When Cs2AgBiBr6 (Fm-3m) (at 4.5 GPa) is calculated with r2SCAN+D3(BJ), the direction-averaged hole mass m_h (harmonic mean) is 0.299 m_e.
We ran DFT-PBEsol on Ce2 In2 La1 (Imm2) and found that its atomic volume is 29 Å³ per atom.
When Al2 Ga1 Ni3 Zr3 (Amm2) is calculated with MACE-MPA-0 (machine-learned potential), the lowest ω_opt(Γ) (< 0 if imaginary) is 118.3 cm^-1.
When ordered ScTe0.5Se0.5 (P4/mmm) is calculated with WC, the N(E) within ~0.2 eV of E_F is 0.729 states/eV per atom and the mean Fermi speed is 5.330 10⁵ m/s.
When Sn (Fm-3m) is calculated with MACE-MPA-0 (machine-learned potential), the Debye temperature derived from elastic moduli is 114.6 K. Experimentally, Sn (tetragonal, I41/amd) has a Debye temperature of 195 K (approximate).
We ran hybrid DFT (HSE06) on Sn1 Te6 V1 Zr1 (Cm) and found that its calculated energy band gap is 0.0 eV.
We ran DFT (r2SCAN) on Pd5PbGe (P4/mmm) and found that its atomic volume is 17 Å³ per atom.
We ran SOGGA on ordered In0.5Al2.5As2Bi (P3m1) and found that its lowest ω_opt(Γ) (< 0 if imaginary) is 14.02 cm^-1.